Formula	Space group	Method	Remark	Result
FeSeO4	Cmcm	hybrid DFT (HSE06)	with a line 69% as strong at 903 cm⁻¹	frequency of the highest-intensity Raman-active mode at the HSE06 level 811 cm^-1
Ca2TmSbO6	P21/c	hybrid DFT (HSE06)	-	frequency of the highest-intensity Raman-active mode at the HSE06 level 748 cm^-1; dS/dΩ of the strongest Raman line with ω > 50 cm⁻¹ (HSE06) 95.3 10⁻⁹ per cm and steradian; HSE06 differential Raman cross section per unit volume summed over all non-LO lines above 50 cm⁻¹ 211.0 10⁻⁹ per cm and steradian; fraction of the total integrated Raman intensity in the strongest peak (HSE06) 45 %; frequency of the highest optical mode at Γ calculated with the HSE06 hybrid functional, neglecting LO–TO splitting 748 cm^-1